{"compound": "monoclinic HfO2", "space_group": "P21/c", "system": "(001) face, 5.3 Å film", "method": "DFT-r2SCAN", "ionisation energy [eV]": 7.4}
{"compound": "fcc La", "space_group": "Fm-3m", "system": "(001) face, 10.3 Å film", "method": "DFT-PBEsol", "mean nearest-neighbour distance [angstrom]": 3.530, "height difference between the highest and lowest nuclei in the film [angstrom]": 7.338, "shortest interatomic distance [angstrom]": 3.507}
{"compound": "AgGaSeTe", "space_group": "Cc", "system": "(010) face, 4.3 Å film", "method": "DFT-PBEsol", "calculated E_g [eV]": 2.0}
{"compound": "HfTiCO", "space_group": "R3m", "method": "DFT-PBEsol", "near-Fermi-level density of states (DOS, window half-width ≈ 0.4 eV) [states/eV per atom]": 0.358}
{"compound": "CuS2", "space_group": "Pa-3", "method": "DFT-r2SCAN", "unit-cell parameter a [angstrom]": 5.784, "density ρ [g cm⁻³]": 4.382, "mean nearest-neighbour distance [angstrom]": 2.159, "shortest interatomic distance [angstrom]": 2.012, "experimental value": "a = 5.79 Å (pyrite), density 4.24 g/cm³ (pyrite type)"}
{"compound": "HfSiO4", "space_group": "I41/amd", "system": "(110) surface, 4.7 Å film", "method": "DFT-PBEsol", "E_surf [J m-2]": 1.4}
{"compound": "ordered CdS0.8Se0.2", "space_group": "R3m", "system": "(11-20) face, 6.2 Å film", "method": "DFT-PBEsol", "ionisation energy [eV]": 5.8}
{"compound": "Ti6AlTlN2", "space_group": "Fm-3m", "method": "optB86b-vdW", "remark": "doubtful", "near-Fermi-level density of states (DOS, window half-width ≈ 0.4 eV) [states/eV per atom]": 1.041}